Simulation summary

1. 3C-silicon carbide (space group F4̄3m, No. 216), N dopant on a C site neighboring a C-on-Si antisite defect (N_C–C_Si), 3C polytype, charge +1, C3v symmetry: r²SCAN mean C–C distance (defect C to 3 neighbours) 1.536 Å, average N–Si bond length over 3 bonds to the defect N 1.787 Å, net integrated spin magnetization 0 μB